{"compound": "LiTlMg2Te3", "space_group": "P3m1", "method": "DFT (r2SCAN)", "calculated band-gap energy [eV]": 1.96}
{"compound": "Cl7Nb2O", "space_group": "Cm, No. 8", "method": "hybrid DFT (HSE06)", "calculated band-gap energy [eV]": 2.21}
{"compound": "Ag2Te", "space_group": "Pnma", "method": "hybrid DFT (HSE06)", "calculated band-gap energy [eV]": 0.41, "measured": "Ag2Te (P21/c): band gap = 0.06 eV"}
{"compound": "dipotassium peroxide", "space_group": "Cmce, No. 64", "method": "hybrid DFT (HSE06)", "calculated band-gap energy [eV]": 4.21}
{"compound": "HfK2O3", "space_group": "P6_3/mcm, No. 193", "method": "r2SCAN+rVV10", "calculated band-gap energy [eV]": 3.45}
{"compound": "Ga5GeP3S", "space_group": "C2221", "method": "hybrid DFT (HSE06)", "calculated band-gap energy [eV]": 2.02}
{"compound": "B5MoRu2", "space_group": "P-6m2, No. 187", "method": "DFT (r2SCAN)", "calculated band-gap energy [eV]": 0.00}
{"compound": "B4MgOs", "space_group": "Cmmm, No. 65", "method": "DFT (r2SCAN)", "calculated band-gap energy [eV]": 0.00}
{"compound": "spinel-type Al2HgSe4", "method": "hybrid DFT (HSE06)", "calculated band-gap energy [eV]": 1.40}
{"compound": "BrCuGa2S3", "space_group": "Cm, No. 8", "method": "hybrid DFT (HSE06)", "calculated band-gap energy [eV]": 2.20}
{"compound": "chalcopyrite cadmium silicon diarsenide", "system": "start: r²SCAN", "method": "GW (G0W0 from r2SCAN)", "calculated band-gap energy [eV]": 1.58, "measured": "band gap = 1.55 eV (chalcopyrite, 298 K, direct)"}
{"compound": "Ag2Br6Ge", "space_group": "C2/m, No. 12", "method": "hybrid DFT (HSE06)", "calculated band-gap energy [eV]": 1.46}